DFT results

compound; symmetry; theory; remark; result
NiFe2SiO6; R3; r2SCAN+U; -; "ρ 5.22 g/cm^3; E_hull (compound itself excluded from the hull) 117 meV per atom"
cesium potassium phosphide Cs₂KP₇; Cm; DD-RSH-CAM with spin-orbit coupling; -; computed energy gap 3.45 eV
Na₂LiAsS₄; I4̄2m; HSE06; -; "computed smallest direct gap 3.00 eV; ρ 2.33 g/cm^3"
lithium nickel cobalt oxide Li₃NiCo₄O₈; R3̄m; r²SCAN; the magnetic order is undecided; total magnetic moment per atom 0.00 Bohr magnetons per atom